PET-OMat-S (machine-learned potential) gives GaTi2B6 (R-3m, rhombohedral) (remark: without LO-TO splitting) a highest zone-center phonon of 917 cm⁻¹.

DFT-LDA gives Li2RbSb (R-3m, rhombohedral) (remark: without LO-TO splitting) a highest zone-center phonon of 412 cm⁻¹.

DFT (PBEsol) gives ZnSc2O4 (R3m, rhombohedral) (at 8 GPa) (remark: without LO-TO splitting) a highest zone-center phonon of 702 cm⁻¹.

DFT (PBEsol) predicts that Zn5CdS4Te2 (Cm, monoclinic) (remark: without LO-TO splitting) has a highest zone-center phonon of 312 cm⁻¹.

hybrid DFT (HSE06) predicts that RuTa5 (C2/m, monoclinic) (remark: without LO-TO splitting) has a highest zone-center phonon of 210 cm⁻¹.

HISS gives SnNiRhCd (F-43m, cubic) (remark: without LO-TO splitting) a highest zone-center phonon of 186 cm⁻¹.

DFT (PBEsol) gives WPtCu (P4/nmm) (remark: without LO-TO splitting) a highest zone-center phonon of 236 cm⁻¹.

DFT (PBEsol) gives LiCsGeF6 (P312, trigonal) ((0001) in-plane biaxial strain of -1.5%) (remark: without LO-TO splitting) a highest zone-center phonon of 589 cm⁻¹.